DFT results

[TASK] a Ga vacancy with added H near the interface of Al2O3 on As-terminated In0.5Ga0.5As(001), 5.4 Å into the In0.5Ga0.5As from interface 1, the upper As-terminated (001) face of In0.5Ga0.5As against Al2O3 (remark: one site in one model; includes a wider rearrangement of the stack; the same calculation in HSE06 missed its lab check): 0/-2 CTL relative to the In0.5Ga0.5As VBM = 0.09 eV
[TASK] As vacancy near the pseudomorphic In0.5Al0.5As/In0.5Ga0.5As(001) interface, In0.5Al0.5As side of interface 1, d = 2.2 Å, NN = 2 Al + 2 In (remark: one site in one model; a metastable level in HSE06; the same calculation in HSE06 missed its lab check): +1/0 CTL relative to the In0.5Ga0.5As VBM = 0.79 eV, 0/-1 CTL relative to the In0.5Ga0.5As VBM = 0.55 eV
[TASK] an In vacancy near the interface of pseudomorphic In0.5Ga0.5As on InP(001), 2.2 Å into the In0.5Ga0.5As from interface 1, at a site bonded to 4 As (remark: one site in one model; a metastable level in HSE06; the defect moves or rebonds away from this site; not converged with the cell's size; the same calculation in HSE06 missed its lab check): +1/0 CTL relative to the In0.5Ga0.5As VBM = 0.64 eV